formula  system  method  remark  result
dissociation of adsorbed BI into adsorbed B and I on Mo(110)  -  rev-vdW-DF2  this method missed its lab check; no saddle was found on the path  maximum energy along the proposed reaction path, relative to the adsorbed reactant 0.00 eV
Rh(CH2CHCH2)3* → Rh(CH2CHCH2)2* + CH2CHCH2* on NH/Rh(111) (NH precoverage = 5.7 nm⁻²)  1.57 nm² cell  r2SCAN+rVV10//rev-vdW-DF2  the same calculation in rev-vdW-DF2 missed its lab check on clean surfaces' barriers; no saddle, and the path may rise further; the slab's lower magnetic state isn't used  maximum energy along the proposed reaction path, relative to the adsorbed reactant 0.68 eV
the reaction Rh(CH2CHCH2)* → Rh* + CH2CHCH2* on Si-terminated MnP-type RhSi(011) (axes b < a < c)  -  optB88-vdW//rev-vdW-DF2  the same calculation in rev-vdW-DF2 missed its lab check; no saddle was found on the path  maximum energy along the proposed reaction path, relative to the adsorbed reactant 0.99 eV
Ni(CH3C(O)CC(CH3)O)* → Ni* + CH3C(O)CC(CH3)O* on NiAl(110) (mixed Al/Ni termination)  -  r2SCAN+rVV10//rev-vdW-DF2  the same calculation in rev-vdW-DF2 missed its lab check; no saddle was found on the path  maximum energy along the proposed reaction path, relative to the adsorbed reactant 0.47 eV
adsorbed-state conversion of Ti(NH3)F3 into Ti(NH2)(HF)F2 on (100)-oriented TiN with nitrogen/titanium surface termination  -  rev-vdW-DF2  this method missed its lab check; no saddle, and the path may rise further  maximum energy along the proposed reaction path, relative to the adsorbed reactant 1.54 eV
dissociation of adsorbed SiHBr2 into SiHBr* and Br* on Si-terminated NbSi2(10-12)  -  optB88-vdW//rev-vdW-DF2  the same calculation in rev-vdW-DF2 missed its lab check; no saddle, as the path falls straight to the products  maximum energy along the proposed reaction path, relative to the adsorbed reactant 0.01 eV
elementary step cyclo[C(CH2CH3)(SiCl)CHCHCHCH]* → C5H4Et* + SiCl* on the silicon-terminated NiSi2(111) surface  -  rev-vdW-DF2  this method missed its lab check; no saddle, as the path falls straight to the products  maximum energy along the proposed reaction path, relative to the adsorbed reactant 0.38 eV
the reaction SiH2Cl2* → SiH2Cl* + Cl* on Si-terminated IrSi(011) (axes b < a < c)  -  optB88-vdW//rev-vdW-DF2  the same calculation in rev-vdW-DF2 missed its lab check; no saddle was found on the path; further bonds break past the saddle  maximum energy along the proposed reaction path, relative to the adsorbed reactant 0.01 eV; apparent activation energy along the proposed path, relative to the reactant in the gas phase -0.48 eV
the reaction CH2C* → CH2* + C* on Si-terminated hexagonal MoSi2(10-11)  -  RPBE//rev-vdW-DF2  no saddle was found on the path  maximum energy along the proposed reaction path, relative to the adsorbed reactant 1.60 eV
the reaction CH3CCH* → CH2CCH* + H* on Si-terminated PtSi(011) (axes b < a < c)  -  optB88-vdW//rev-vdW-DF2  the same calculation in rev-vdW-DF2 missed its lab check; no saddle, as the path falls straight to the products  maximum energy along the proposed reaction path, relative to the adsorbed reactant 1.49 eV; apparent activation energy along the proposed path, relative to the reactant in the gas phase -0.73 eV
OOH* dissociation to OH* + O* at the (0001) surface of ruthenium  -  rev-vdW-DF2  this method missed its lab check; a bond is so stretched that an adsorbate may be little more than its pieces; the path may not begin at the reactant's pose; no saddle was found on the path  maximum energy along the proposed reaction path, relative to the adsorbed reactant 0.00 eV
reaction Co(tmeda)* → Co* + tmeda* on Al/Co-terminated CoAl(110)  tmeda: tetramethylethylenediamine  rev-vdW-DF2  this method missed its lab check; the program warned about an electronic state; no saddle was found on the path  maximum energy along the proposed reaction path, relative to the adsorbed reactant 1.46 eV
the reaction SiH(CH3)2* → Si(CH3)2* + H* on Ir(111)  -  optB88-vdW//rev-vdW-DF2  the same calculation in rev-vdW-DF2 missed its lab check; no saddle was found on the path  maximum energy along the proposed reaction path, relative to the adsorbed reactant 0.00 eV
the reaction Al(CH3CH(CH2)CH3)3* → Al(CH3CH(CH2)CH3)2* + CH3CH(CH2)CH3* on Al-terminated θ-CuAl2(001)  -  RPBE//rev-vdW-DF2  no saddle, as the path falls straight to the products; the reactant is unbound in this method, so this means little  maximum energy along the proposed reaction path, relative to the adsorbed reactant 0.31 eV
reaction Ni(CH3CH(CH3)NCHCHNC(CH3)CH3)(iPr-dad)* → Ni(iPr-dad)* + CH3CH(CH3)NCHCHNC(CH3)CH3* on Ni/Si-terminated NiSi(111)  iPr-dad: 1,4-diisopropyl-1,4-diazabutadiene  r2SCAN+rVV10//rev-vdW-DF2  the same calculation in rev-vdW-DF2 missed its lab check; close to its periodic image, so may depend on the cell's size; the barrier may be far too high, as the path may not begin at the reactant's lowest pose; no saddle was found on the path  maximum energy along the proposed reaction path, relative to the adsorbed reactant 0.66 eV
splitting of surface-bound Ta(HCl)NCl2 into surface-bound TaNCl2 and HCl on the nitrogen-terminated (10-11) face of the epsilon phase of TaN  -  optB88-vdW//rev-vdW-DF2  the same calculation in rev-vdW-DF2 missed its lab check; freeing the products takes more than this barrier; no saddle was found on the path; a reactant or product has no intact minimum  maximum energy along the proposed reaction path, relative to the adsorbed reactant 0.00 eV